First-principles data

With PBEsol, we obtain for BaF<sub>6</sub>Ti (R-3m) ([11-20] axis strained uniaxially by +1.2%) (remark: without LO-TO splitting) a highest zone-center phonon of 604 cm⁻¹.

Calculations on Fe2CrCSn (P4/mmm) (+3% uniaxial strain along [001]) with r2SCAN (remark: without LO-TO splitting) yield a highest zone-center phonon of 604 cm⁻¹.